When intermediate 1 in the scission of the Nb-O bond of Nb2O5 (cluster model NbO(OH)2-ONbO(OH)2) by the HF2⁻ anion in an aqueous medium (3 further explicit waters, etchant at 1 mol/L, a path on which the metal first binds the new group; at this point: with the bond whole and a new group other than water on the metal) is calculated with ωB97M-V/SMD//B3LYP-D4, the Wiberg bond index of the Nb–O bond to the leaving group is 0.89, the net atomic charge of the niobium centre from intrinsic atomic orbitals is 1.83 e, the IAO-derived partial atomic charge on the O being displaced is -0.82 e and the new-bond Nb–F Wiberg index is 0.57. We ran ωB97M-V/SMD//B3LYP-D4 on the Nb-O scission intermediate (Nb2O5 model cluster: NbO(OH)2-ONbO(OH)2, etchant: HF, solvent: water) (3 further explicit waters, etchant at 1 mol/L, a path on which the metal first binds the new group; at this point: with the bond whole and a new group other than water on the metal) and found that its Wiberg bond index of the Nb–O bond to the leaving group is 0.60, its net atomic charge of the niobium centre from intrinsic atomic orbitals is 1.88 e, its IAO-derived partial atomic charge on the O being displaced is -0.85 e and its new-bond Nb–F Wiberg index is 0.63.